Simulation summary

| formula | space group | system | functional | remark | result |
|---|---|---|---|---|---|
| Al$_3$Hg$_2$Sc$_6$Zn | No. 65 | - | HSE | - | theoretical band-gap energy 0.0 eV |
| AuCa$_2$Pd | No. 225 | +1% (110) biaxial strain, out-of-plane dimension fixed | SOGGA | - | N(E) within ~0.2 eV of E$_F$ 0.461 states/eV per atom; Fermi-surface average of v$_F$ 6.936 10⁵ m/s; strain energy per atom 1.701 meV/atom; direction-averaged in-plane stress σ$_{ip}$ (positive for tension) 1.308 GPa |
| AgO$_4$TaTl$_2$ | No. 8 | fixed KTl$_2$TaO$_4$ cell | HSE | - | mean distance to the closest neighbouring atom 2.101 Å; mean distance between the silver site and the 4 closest atoms 2.461 Å |
| PtTa | No. 123 | - | LDA | - | N(E) within ~0.2 eV of E$_F$ 0.562 states/eV per atom; Fermi-surface average of v$_F$ 6.443 10⁵ m/s |
| ordered MgS$_{0.8}$Te$_{0.2}$ | No. 160 | - | HISS+SOC | - | V/N 24 Å³ per atom |
| MoNb$_3$Ru$_2$ | No. 65 | - | HSE | - | N(E) within ~0.2 eV of E$_F$ 0.404 states/eV per atom |
| AlLa$_2$Si$_2$ | No. 71 | - | PET-MAD-S 1.6 (machine-learned potential) | without LO-TO splitting | highest phonon wavenumber at q = 0 (without LO–TO splitting) 255 cm⁻¹ |
| AlC$_4$HfTi$_2$ | No. 47 | - | r2SCAN-L | doubtful: it includes the strain energy of another functional's geometry | enthalpy of formation -0.6 eV atom⁻¹ |
| Ni$_2$Si$_2$Zr | No. 139 | - | r2SCAN+rVV10 | - | N(E) within ~0.2 eV of E$_F$ 0.547 states/eV per atom |
| ordered Bi$_2$Se$_{0.5}$Te$_{2.5}$ | No. 166 | +1.6% strain along [1$\bar{1}$00], no Poisson relaxation | HSE | - | theoretical band-gap energy 0.7 eV |
| Ga$_2$LaRu$_2$ | No. 139 | - | GGA-PBEsol | without LO-TO splitting | highest phonon wavenumber at q = 0 (without LO–TO splitting) 266 cm⁻¹ |
| NiPt$_2$Ru$_3$ | No. 123 | biaxially strained by +0.75% in the (100) plane | WC | - | N(E) within ~0.2 eV of E$_F$ 1.341 states/eV per atom |